monoclinic Cs$_2$CeHo$_2$S$_6$ (C2/m) | r²SCAN+rVV10 | n(Cs 5p) per atom summed over filled states: 6.0 | cesium 5p band centre (filled states only, valence band top at zero): -7.52 eV | n(Ce 5d) per atom summed over filled states: 2.1 | n(Ce 4f) per atom summed over filled states: 1.0 | cerium 4f band centre (filled states only, valence band top at zero): -0.48 eV | n(Ho 5d) per atom summed over filled states: 1.8
orthorhombic CePdSn (Pnma) | r2SCAN | net spin moment: 0.00 μ_B/atom
tetragonal Ti$_5$NbRh$_2$ (I4/mmm) | r2SCAN | cell volume per atom: 15.7 Å^3/atom
cubic Fr$_2$LiAmI$_6$ (Fm$\bar{3}$m) | r²SCAN+rVV10 | distance between the nearest lithium and iodine atoms: 2.94 Å | distance between the nearest americium and iodine atoms: 3.06 Å | distance between the nearest francium and iodine atoms: 4.24 Å
monoclinic NaMnPaN$_3$ (C2/m) | r2SCAN | energy above the convex hull: 61 meV/atom | E$_{coh}$ per atom: 5.27 eV per atom | D$_{calc}$: 7.33 g/cm³ | E$_{form}$ (SOC): -1.105 eV per atom
orthorhombic Zr$_2$Co$_2$Ga (Immm) | r2SCAN | heat of formation: -0.39 eV per atom
Cs3VO2(SO4)2 (P2/c) | HSE06 | theoretical direct gap E$_g$^dir: 4.86 eV | theoretical band gap with SOC: 4.86 eV
YbWN3 (C2/c) | r²SCAN shifted to the HSE06 gap | static index of refraction (electronic only): 2.48 | optical dielectric constant: 6.15 | n(589 nm): 2.64 | Δn(λ → ∞): 0.087 | birefringence at 589 nm: 0.106 | Abbe value: 8.9